Relaxed structures from a DFT study of Al on Zr's site next to F on O's site in HfZrO4 (Pc)

They can include metastable forms and reference structures, such as a clean host or a free molecule. Learned potentials proposed many of the starting structures, and made any amorphous part.

A periodic cell (AlFHf24O95Zr23, charge -2), relaxed in DD-r2SCAN (20.5% exact exchange):
144
Lattice="-5.2573 -10.0683 5.0593 -5.2122 5.0342 -10.1186 5.2723 -5.0342 -10.1186" pbc="T T T"
Zr -0.105 -1.19 -17.695
O -1.367 -4.839 -16.388
O -1.37 0.196 -16.438
O -0.671 -2.177 -15.882
Hf -2.397 -1.175 -15.19
Hf -2.355 -6.208 -15.107
Hf 0.225 -3.894 -15.135
O -3.761 -5.198 -13.903
O -3.77 -0.189 -13.93
O -1.169 0.184 -13.916
O -1.05 -4.927 -13.829
O -4.515 -7.894 -13.361
O -4.516 -2.872 -13.359
O 0.732 -2.812 -13.369
O -1.892 -2.173 -13.383
O -1.881 -7.142 -13.252
Zr -2.738 1.173 -12.651
Zr -2.742 -8.862 -12.636
Zr -5.368 -6.202 -12.64
Zr 2.497 -3.873 -12.65
Zr -2.727 -3.849 -12.637
Zr -0.117 -1.164 -12.637
Al -0.407 -6.182 -12.417
O 1.113 -5.28 -11.53
O -4.016 -10.237 -11.374
O -1.425 -9.923 -11.354
O -4.001 -5.226 -11.37
O -1.404 -4.886 -11.375
O 3.844 -4.86 -11.366
O -3.966 -0.196 -11.387
O -1.368 0.198 -11.369
O -0.706 -7.199 -10.853
O -3.318 2.196 -10.851
O -3.324 -7.895 -10.808
O -5.929 -7.214 -10.828
O -3.294 -2.864 -10.82
O 1.92 -2.888 -10.805
O -5.908 -2.197 -10.837
O -0.7 -2.201 -10.847
Hf 0.213 -8.93 -10.223
Hf 0.186 -3.912 -10.176
Hf -2.431 -11.268 -10.1
Hf -5.054 -8.904 -10.122
Hf -2.433 -6.226 -10.107
Hf 2.806 -6.206 -10.117
Hf -5.042 -3.873 -10.119
Hf -2.413 -1.163 -10.119
Hf -5.041 1.16 -10.13
O -3.809 -10.247 -8.852
O -1.192 -9.878 -8.862
O -3.807 -5.218 -8.854
O 1.424 -5.217 -8.912
O -6.42 -4.853 -8.863
O -1.19 -4.845 -8.865
O 4.051 -4.844 -8.855
O -3.791 -0.17 -8.876
O -1.166 0.188 -8.856
O -6.416 0.193 -8.832
O -1.903 -12.236 -8.3
O -4.534 -7.911 -8.31
O 0.705 -7.898 -8.294
O -7.15 -7.207 -8.321
O -1.928 -7.193 -8.302
O 3.322 -7.18 -8.288
O -4.532 -2.866 -8.31
O 0.701 -2.878 -8.325
O -7.14 -2.173 -8.263
O -1.92 -2.154 -8.309
O -4.527 2.176 -8.338
Zr -0.131 -11.219 -7.594
Zr -2.749 -8.9 -7.588
Zr 2.459 -8.889 -7.578
Zr -5.383 -6.228 -7.604
Zr -0.15 -6.237 -7.598
Zr -8.018 -3.853 -7.579
Zr 2.463 -3.856 -7.602
Zr -2.759 -3.847 -7.59
Zr -5.37 -1.166 -7.571
Zr -0.137 -1.189 -7.584
Zr -2.744 1.211 -7.585
O -4.021 -0.181 -6.353
O -4.003 -10.253 -6.298
O 1.227 -10.256 -6.285
O -1.392 -9.888 -6.312
O -9.262 -5.212 -6.309
O -4.027 -5.215 -6.334
O 1.225 -5.226 -6.343
O -6.618 -4.847 -6.327
O -1.41 -4.849 -6.324
O -1.39 0.187 -6.31
O -0.712 -12.253 -5.759
O -3.319 -7.868 -5.78
O 1.908 -7.882 -5.76
O -5.951 -7.205 -5.782
O -0.714 -7.218 -5.772
O 1.921 -2.861 -5.777
O -3.356 -2.847 -5.766
O -5.954 -2.189 -5.783
O -0.7 -2.204 -5.786
O -3.35 2.22 -5.838
O -8.545 -2.857 -5.715
Hf 0.183 -13.93 -5.052
Hf -2.444 -11.252 -5.053
Hf -5.098 -3.878 -5.13
Hf 0.171 -3.883 -5.062
Hf -5.035 -8.853 -5.019
Hf 0.183 -8.893 -5.048
Hf -7.684 -6.203 -5.039
Hf -2.44 -6.177 -5.034
Hf -2.43 -1.176 -5.033
O -3.626 0.039 -3.954
O -3.812 -10.243 -3.785
O -1.193 -9.889 -3.802
O -9.069 -5.213 -3.79
O -3.845 -5.097 -3.837
O -1.163 -4.901 -3.832
O -6.48 -4.742 -3.828
O -1.111 0.157 -3.778
O -4.504 -7.841 -3.257
O -7.148 -7.165 -3.271
O 0.691 -2.892 -3.258
F -4.63 -2.359 -3.331
O -1.932 -12.23 -3.24
O -1.927 -7.19 -3.243
O -1.973 -2.156 -3.233
Zr -2.795 -8.862 -2.502
Zr -0.154 -6.193 -2.536
Zr -5.357 -6.037 -2.478
Zr -0.168 -1.215 -2.519
Zr -2.919 -3.845 -2.373
O -4.033 -10.279 -1.255
O -1.393 -9.896 -1.266
O -1.354 -4.848 -1.246
O -3.885 -5.487 -1.123
O -5.959 -7.228 -0.677
O -0.723 -2.18 -0.692
O -3.269 -7.994 -0.626
O -3.315 -2.89 -0.588
Hf -2.462 -11.235 -0.008
Hf -5.067 -8.893 0.013
Hf -2.403 -6.232 0.038
O -3.807 -10.274 1.278
O -3.831 -5.227 1.31
O -4.556 -7.907 1.846

A periodic cell (AlFHf24O95Zr23, charge -1, net moment 1 μB), relaxed in r2SCAN:
144
Lattice="-5.2808 -10.1022 5.078 -5.2348 5.0511 -10.1561 5.2962 -5.0511 -10.1561" pbc="T T T"
Zr -0.103 -1.195 -17.758
O -1.37 0.196 -16.495
O -1.373 -4.859 -16.439
O -0.676 -2.195 -15.946
Hf -2.36 -6.233 -15.157
Hf 0.23 -3.913 -15.187
Hf -2.404 -1.179 -15.248
O -3.786 -0.196 -13.98
O -1.168 0.183 -13.967
O -3.768 -5.218 -13.948
O -1.039 -4.954 -13.871
O -4.534 -7.922 -13.41
O -4.543 -2.887 -13.405
O 0.736 -2.832 -13.421
O -1.902 -2.186 -13.438
O -1.881 -7.177 -13.303
Zr -2.749 -8.896 -12.678
Zr -5.384 -6.225 -12.681
Zr -2.736 -3.865 -12.679
Zr 2.513 -3.887 -12.704
Zr -0.116 -1.178 -12.69
Zr -2.751 1.174 -12.701
Al -0.405 -6.2 -12.455
O 1.117 -5.299 -11.57
O -4.021 -10.276 -11.411
O -1.385 -9.93 -11.405
O -4.024 -5.242 -11.397
O -1.415 -4.914 -11.406
O 3.863 -4.879 -11.408
O -3.996 -0.191 -11.424
O -1.377 0.196 -11.408
O -5.951 -7.24 -10.859
O -0.699 -7.24 -10.889
O -3.317 -2.866 -10.859
O -5.946 -2.2 -10.865
O -0.706 -2.217 -10.888
O -3.332 2.208 -10.886
O -3.334 -7.921 -10.844
O 1.931 -2.898 -10.848
Hf -5.071 -8.936 -10.157
Hf 0.206 -8.932 -10.183
Hf 2.817 -6.225 -10.165
Hf 0.192 -3.926 -10.213
Hf -2.422 -1.17 -10.157
Hf -5.06 1.166 -10.16
Hf -2.432 -11.295 -10.149
Hf -2.449 -6.246 -10.134
Hf -5.067 -3.878 -10.149
O -3.812 -10.284 -8.885
O -1.182 -9.908 -8.884
O -3.816 -5.238 -8.873
O 1.435 -5.242 -8.943
O -6.44 -4.866 -8.884
O -1.188 -4.86 -8.887
O 4.08 -4.866 -8.889
O -3.807 -0.179 -8.907
O -6.443 0.197 -8.866
O -1.168 0.19 -8.889
O 0.708 -2.888 -8.361
O -4.546 2.183 -8.373
O -1.908 -12.277 -8.349
O -4.556 -7.941 -8.334
O 0.7 -7.934 -8.323
O -7.183 -7.228 -8.343
O -1.931 -7.223 -8.332
O 3.334 -7.21 -8.333
O -4.553 -2.88 -8.331
O -7.181 -2.173 -8.32
O -1.929 -2.16 -8.337
Zr -0.128 -11.269 -7.61
Zr -2.763 -8.93 -7.607
Zr 2.489 -8.919 -7.594
Zr -5.404 -6.25 -7.625
Zr -0.151 -6.248 -7.615
Zr -8.041 -3.858 -7.604
Zr -2.765 -3.857 -7.61
Zr 2.481 -3.872 -7.634
Zr -5.4 -1.173 -7.608
Zr -0.129 -1.196 -7.618
Zr -2.766 1.198 -7.61
O 1.231 -5.241 -6.361
O -4.039 -0.183 -6.376
O -4.026 -10.295 -6.321
O 1.232 -10.292 -6.304
O -1.402 -9.924 -6.325
O -9.301 -5.23 -6.326
O -4.043 -5.24 -6.334
O -6.65 -4.862 -6.33
O -1.416 -4.868 -6.33
O -1.391 0.194 -6.334
O -0.715 -12.304 -5.783
O -3.338 -7.895 -5.787
O 1.912 -7.902 -5.782
O -5.976 -7.236 -5.789
O -0.724 -7.24 -5.777
O -3.366 -2.857 -5.768
O 1.932 -2.867 -5.797
O -5.978 -2.204 -5.801
O -0.697 -2.213 -5.813
O -3.357 2.228 -5.849
O -8.583 -2.86 -5.738
Hf 0.189 -13.978 -5.067
Hf -2.452 -11.298 -5.07
Hf -5.066 -8.907 -5.062
Hf 0.186 -8.925 -5.068
Hf -7.718 -6.228 -5.064
Hf -5.111 -3.894 -5.142
Hf 0.18 -3.891 -5.082
Hf -2.433 -1.169 -5.072
Hf -2.456 -6.198 -5.044
O -3.643 0.014 -3.962
O -3.823 -10.279 -3.803
O -1.191 -9.92 -3.807
O -9.089 -5.23 -3.803
O -3.857 -5.088 -3.807
O -1.174 -4.892 -3.819
O -6.459 -4.788 -3.807
O -1.109 0.166 -3.797
O -1.938 -12.271 -3.251
O -4.546 -7.882 -3.272
O -7.185 -7.195 -3.272
O 0.697 -2.895 -3.277
F -4.661 -2.448 -3.27
O -1.966 -2.149 -3.266
O -1.952 -7.204 -3.246
Zr -2.789 -8.911 -2.52
Zr -5.402 -6.165 -2.513
Zr -0.148 -6.23 -2.54
Zr -0.149 -1.203 -2.532
Zr -2.805 -3.832 -2.415
O -4.046 -10.305 -1.255
O -1.408 -9.922 -1.256
O -3.985 -5.384 -1.163
O -1.381 -4.873 -1.238
O -3.316 -7.966 -0.671
O -5.984 -7.254 -0.708
O -0.742 -2.211 -0.721
O -3.346 -2.889 -0.627
Hf -2.466 -11.28 -0.002
Hf -5.086 -8.928 0.008
Hf -2.451 -6.239 0.021
O -3.813 -10.296 1.28
O -3.838 -5.24 1.311
O -4.571 -7.928 1.838

A periodic cell (AlFHf24O95Zr23, charge -2), relaxed in r2SCAN:
144
Lattice="-5.2808 -10.1022 5.078 -5.2348 5.0511 -10.1561 5.2962 -5.0511 -10.1561" pbc="T T T"
Zr -0.103 -1.194 -17.763
O -1.378 0.198 -16.496
O -1.377 -4.855 -16.443
O -0.675 -2.189 -15.941
Hf -2.364 -6.23 -15.165
Hf 0.226 -3.91 -15.192
Hf -2.405 -1.179 -15.25
O -3.771 -5.217 -13.953
O -3.782 -0.193 -13.982
O -1.169 0.186 -13.968
O -1.043 -4.948 -13.878
O -4.538 -7.923 -13.411
O -4.539 -2.884 -13.409
O 0.732 -2.825 -13.42
O -1.902 -2.18 -13.436
O -1.891 -7.165 -13.302
Zr -2.752 -8.892 -12.685
Zr -5.39 -6.222 -12.688
Zr -2.737 -3.862 -12.686
Zr 2.512 -3.886 -12.698
Zr -0.114 -1.169 -12.686
Zr -2.747 1.175 -12.701
Al -0.409 -6.203 -12.463
O 1.115 -5.299 -11.574
O -4.034 -10.272 -11.412
O -1.428 -9.953 -11.393
O -4.021 -5.244 -11.408
O -1.411 -4.904 -11.414
O 3.86 -4.876 -11.405
O -3.987 -0.197 -11.426
O -1.377 0.198 -11.408
O -5.955 -7.241 -10.865
O -0.71 -7.23 -10.894
O -3.31 -2.87 -10.86
O -5.936 -2.207 -10.877
O -0.703 -2.212 -10.885
O -3.333 2.207 -10.89
O -3.339 -7.92 -10.845
O 1.928 -2.895 -10.843
Hf 0.214 -8.957 -10.251
Hf -5.075 -8.934 -10.162
Hf 2.819 -6.227 -10.159
Hf -5.064 -3.885 -10.16
Hf 0.189 -3.926 -10.216
Hf -2.422 -1.167 -10.159
Hf -5.059 1.164 -10.168
Hf -2.44 -11.307 -10.141
Hf -2.443 -6.248 -10.144
O -3.82 -10.285 -8.885
O -1.192 -9.908 -8.892
O -3.82 -5.238 -8.885
O 1.435 -5.237 -8.946
O -6.444 -4.866 -8.895
O -1.19 -4.858 -8.896
O 4.075 -4.859 -8.888
O -3.803 -0.174 -8.909
O -6.442 0.199 -8.865
O -1.167 0.191 -8.889
O -7.185 -7.229 -8.352
O 0.701 -2.89 -8.356
O -4.55 2.181 -8.371
O -1.914 -12.276 -8.334
O -4.557 -7.94 -8.342
O 0.708 -7.924 -8.331
O -1.938 -7.217 -8.336
O 3.333 -7.203 -8.324
O -4.556 -2.876 -8.343
O -7.177 -2.176 -8.297
O -1.931 -2.159 -8.34
Zr -0.13 -11.257 -7.622
Zr -2.76 -8.931 -7.618
Zr 2.472 -8.916 -7.605
Zr -0.15 -6.258 -7.627
Zr -5.406 -6.249 -7.635
Zr -8.051 -3.865 -7.61
Zr -2.77 -3.859 -7.62
Zr 2.475 -3.87 -7.634
Zr -5.395 -1.17 -7.604
Zr -0.135 -1.193 -7.615
Zr -2.755 1.213 -7.615
O -4.048 -5.235 -6.353
O 1.228 -5.244 -6.364
O -4.044 -0.181 -6.375
O -4.024 -10.288 -6.317
O 1.228 -10.291 -6.302
O -1.402 -9.922 -6.331
O -9.305 -5.229 -6.329
O -6.65 -4.862 -6.346
O -1.42 -4.865 -6.342
O -1.4 0.188 -6.33
O -3.365 2.229 -5.858
O -0.716 -12.299 -5.778
O -3.333 -7.89 -5.8
O 1.914 -7.904 -5.78
O -5.978 -7.234 -5.803
O -0.718 -7.244 -5.789
O -3.372 -2.854 -5.787
O 1.93 -2.868 -5.797
O -5.981 -2.199 -5.803
O -0.702 -2.214 -5.806
O -8.584 -2.862 -5.735
Hf -5.119 -3.892 -5.15
Hf 0.185 -13.977 -5.072
Hf -2.453 -11.29 -5.072
Hf 0.183 -8.923 -5.068
Hf -7.715 -6.225 -5.06
Hf -2.452 -6.195 -5.052
Hf 0.174 -3.896 -5.084
Hf -2.439 -1.182 -5.056
Hf -5.055 -8.883 -5.04
O -3.638 0.036 -3.969
O -3.826 -10.282 -3.796
O -1.194 -9.92 -3.815
O -9.103 -5.233 -3.804
O -3.854 -5.107 -3.846
O -1.166 -4.909 -3.841
O -6.501 -4.756 -3.839
O -1.11 0.159 -3.791
O -1.943 -12.27 -3.252
O -4.528 -7.866 -3.276
O -7.183 -7.188 -3.284
O -1.94 -7.207 -3.254
O 0.691 -2.904 -3.272
F -4.655 -2.38 -3.334
O -1.985 -2.162 -3.249
Zr -2.809 -8.89 -2.512
Zr -0.152 -6.216 -2.549
Zr -5.384 -6.067 -2.49
Zr -0.163 -1.219 -2.53
Zr -2.908 -3.855 -2.386
O -4.054 -10.314 -1.253
O -1.402 -9.929 -1.267
O -1.362 -4.863 -1.249
O -3.916 -5.491 -1.122
O -5.987 -7.257 -0.681
O -0.729 -2.194 -0.698
O -3.29 -8.011 -0.633
O -3.335 -2.894 -0.602
Hf -2.471 -11.273 -0.011
Hf -5.089 -8.923 0.012
Hf -2.416 -6.249 0.034
O -3.818 -10.311 1.284
O -3.844 -5.246 1.319
O -4.58 -7.935 1.852
